First-principles data

hydrogen-occupied oxygen vacancy (one H) in a-In-Si-Zn-O, metal atomic ratio In:Si:Zn = 3:1:2, avg. over sites | DD-PBE0 (remark: a learned potential made the glass; not checked against measurements; leaves out levels buried in the valence band, so may be too shallow; some of its traps are shallow in r2SCAN, and may ionise in a larger cell) | filled Kohn-Sham defect level relative to the conduction band minimum (charge -1) -1.74 eV
an O vacancy holding one H in amorphous In-Nb oxide (In:Nb = 5:1), mean over sites | HSE06 (remark: a learned potential made the glass; not checked against measurements; leaves out levels buried in the valence band, so may be too shallow; some of its traps are shallow in r2SCAN, and may ionise in a larger cell) | filled Kohn-Sham defect level relative to the conduction band minimum (charge -1) -0.87 eV
O-vacancy defect in an a-In-Hf-O film composition of In:Hf = 5:1 (atomic), avg. over sites | HSE06 (remark: a learned potential made the glass; probably too shallow; leaves out levels buried in the valence band, so may be too shallow; some of its traps are shallow in r2SCAN, and may ionise in a larger cell) | filled Kohn-Sham defect level relative to the conduction band minimum (charge 0) -1.10 eV
vacant O site in amorphous In–Sn–Zn oxide (In:Sn:Zn = 4:1:1), avg. over sites | HSE06 (remark: a learned potential made the glass; probably too shallow; leaves out levels buried in the valence band, so may be too shallow; some of its traps are shallow in r2SCAN, and may ionise in a larger cell) | filled Kohn-Sham defect level relative to the conduction band minimum (charge 0) -0.76 eV
interstitial H in non-crystalline In-Ge oxide of metal ratio In:Ge = 5:1, avg. over sites | HSE06 (relaxed in HSE06) (remark: a learned potential made the glass; not checked against measurements; leaves out levels buried in the valence band, so may be too shallow; some of its traps are shallow in r2SCAN, and may ionise in a larger cell) | filled Kohn-Sham defect level relative to the conduction band minimum (charge -1, as a hydroxyl beside two trapped electrons) -1.07 eV